Crystal & Functional & Remark & Result \\
\hline
amorphous Hf86Lu14 oxide & r2SCAN+rVV10 & a learned potential made the glass & dens. 9.502 g/cm^3; Young modulus 156 GPa; ⟨CN_cation⟩ 6.41; mean nearest-neighbour bond distance 2.125 Å; formation energy -3.75 eV/atom \\
Fe-Zr-Si-Cu glass (15 at.% Zr, 12 at.% Si and 6 at.% Cu, balance Fe) & DFT-r2SCAN & a learned potential made the glass & dens. 7.133 g/cm^3; mean nearest-neighbour bond distance 2.676 Å; formation energy -0.0426 eV/atom \\
amorphous Ge$_2$S$_3$ & r2SCAN with HSE06's shift & a learned potential made the glass; this method failed a lab check: Tauc gap, between like materials & calculated Tauc optical gap 1.69 eV \\
amorphous Si$_{27.4}$Y$_{5.8}$Ti$_{2.9}$O$_{53}$N$_{10.9}$ & DFT-HSE06 & a learned potential made the glass & calculated E$_g$ (with band tails) 3.44 eV \\
amorphous Te-Ge-S-Sb (34 at.% Ge, 21 at.% S and 9 at.% Sb, balance Te) & DFT-r2SCAN & a learned potential made the glass & DC dielectric constant 25.3 \\
amorphous Zr75Ba14Al11 oxynitride with 42% N & r2SCAN with HSE06's shift & a learned potential made the glass & calculated Tauc optical gap 3.23 eV; refractive index n at λ = 633 nm 2.358 \\
amorphous Ge11Se84Te5 & r2SCAN with HSE06's shift & a learned potential made the glass & refractive index n at λ = 1550 nm 2.637 \\
amorphous Ba-Te-O (cation ratio Ba:Te = 45:55) & DFT-r2SCAN & a learned potential made the glass & DC dielectric constant 13.0 \\
amorphous In-Sn-Ge-O (cation ratio In:Sn:Ge = 59:24:17) & DFT-r2SCAN & a learned potential made the glass & DC dielectric constant 14.8 \\
amorphous Zr-La-Ti-Si-O (cation ratio Zr:La:Ti:Si = 51:26:12:11) & DFT-r2SCAN & a learned potential made the glass & DC dielectric constant 20.5 \\
amorphous Al-Ti-Hf-O (cation ratio Al:Ti:Hf = 57:29:14) & r2SCAN+rVV10 & a learned potential made the glass & dens. 4.567 g/cm^3; Young modulus 150 GPa; ⟨CN_cation⟩ 5.25; mean nearest-neighbour bond distance 1.908 Å; formation energy -3.33 eV/atom \\
amorphous Al57Sr23Si12Na8 oxide & r2SCAN with HSE06's shift & a learned potential made the glass & calculated Tauc optical gap 5.28 eV; refractive index n at λ = 633 nm 1.629 \\
amorphous Si$_{31.2}$Ca$_6$O$_{51.5}$N$_{11.3}$ & r2SCAN+rVV10 & a learned potential made the glass & dens. 2.553 g/cm^3; Young modulus 87.5 GPa; ⟨CN_cation⟩ 4.27; mean nearest-neighbour bond distance 1.813 Å; formation energy -2.64 eV/atom \\
amorphous Hf77Al12Ti11 oxide & r2SCAN with HSE06's shift & a learned potential made the glass & calculated Tauc optical gap 4.47 eV; refractive index n at λ = 633 nm 2.079 \\
amorphous Si-Y-Al-O (cation ratio Si:Y:Al = 74:17:9) & r2SCAN with HSE06's shift & a learned potential made the glass & calculated Tauc optical gap 6.78 eV; refractive index n at λ = 633 nm 1.585 \\
amorphous Si-P-Al-O (cation ratio Si:P:Al = 50:26:24) & DFT-r2SCAN & a learned potential made the glass & DC dielectric constant 4.26 \\